Simulation summary

C<sub>4</sub>H<sub>8</sub>N<sub>2</sub>O<sub>2</sub>Se [P-1, no. 2] (-3% uniaxial strain along [010]) was studied in HSE06+D3, where its theoretical E<sub>g</sub> equals 3.32 eV.
Within r²SCAN, AgInSb [R3m, no. 160] is found to have a DOS within ~0.2 eV of E<sub>F</sub> of 0.366 states/eV per atom and an average v<sub>F</sub> of 11.04 10⁵ m/s.
Within GGA-PBEsol, NaBaSnNbO<sub>6</sub> [F-43m, no. 216] is found to have a ΔH<sub>f</sub> of -2.47 eV atom⁻¹.
Within HSE06, SrCaLa<sub>2</sub>Ag<sub>2</sub>Te<sub>6</sub> [Pm, no. 6] is found to have a theoretical E<sub>g</sub> of 1.39 eV.
HgClI [P2<sub>1</sub>/m, no. 11] was studied in r2SCAN-L, where its harmonic mean of the directional hole effective masses equals 1.224 m_e.
Pd2AgCu2In [P-6m2] was studied in GGA-PBEsol, where its optical reflectivity at a wavelength of 589 nm equals 68.70 %, its index of refraction at 589 nm equals 1.575, its extinction coefficient k at 589 nm equals 3.674, its index of refraction at 193 nm equals 1.291 and its extinction coefficient k at 193 nm equals 1.657.
Within rVV10, C<sub>6</sub>H<sub>8</sub>N<sub>2</sub>O<sub>2</sub>Te [P2<sub>1</sub>/c, no. 14] is found to have a B<sub>0</sub> of 17 GPa.
CH<sub>8</sub>N<sub>4</sub>O<sub>4</sub>Te [P-1, no. 2] (-2% biaxial strain in the (100) plane) was studied in r2SCAN+D3(BJ), where its largest N–ligand distance in the first coordination shell equals 1.075 angstrom and its ε<sub>zz</sub> (z normal to the (100) plane) equals 3.687 %.